When an In atom (bonded to 6 O; 3.80 Å from the defect) at interstitial H (charge +1; as a hydroxyl; nearest metals Ga at 2.3 Å, Ga at 2.5 Å, In at 3.2 Å, Ga at 3.4 Å and In at 3.5 Å) in amorphous InGaZnO4 (cooled at 270 K/ps) is calculated with HSE06 on r2SCAN geometries (remark: such values missed their lab check, which had only other elements; a learned potential made the glass; includes a lasting rearrangement of the glass), the quadrupole coupling C_Q of ¹¹⁵In is -146 MHz.